First-principles data

When an O atom (bonded to C and Ti, and to Hf of the surface; one of 3 alike) of intact adsorbed Ti(OMe)4 on monoclinic HfO₂(-111) hydroxylated to 2.3 bridged and 2.3 terminal OH groups/nm² (adsorbed at an areal density of 0.76/nm²) is calculated with PBEsol ΔSCF on r2SCAN+rVV10 geometries (remark: its lab check passed, but had no case like this; a bond of the surface opens), the O 1s core ionization energy (relative to the vacuum level of the surface with no adsorbate, calibrated using one experimental peak) is 537.44 eV and the ΔE_B(O 1s) relative to the substrate line is 2.10 eV.

We ran HSE06 ΔSCF on r2SCAN+rVV10 geometries on an O atom (in C4H10GaO3; bonded to O and C) of the adsorbed product of the step O-GaEt2* + O3 → O-GaEt(OOOEt)* (earlier: GaEt3 binds at O-H and loses Et as C2H6) on (101)-oriented α-cristobalite SiO₂ with a single-silanol surface concentration of 4.9 × 10¹⁴ cm⁻² (adsorbed at an areal density of 0.61/nm²) (remark: its lab check passed, but had no case like this; the product may have lower forms) and found that its O 1s core ionization energy (relative to the vacuum level of the surface with no adsorbate, calibrated using one experimental peak) is 538.79 eV and its ΔE_B(O 1s) relative to the substrate line is 0.84 eV.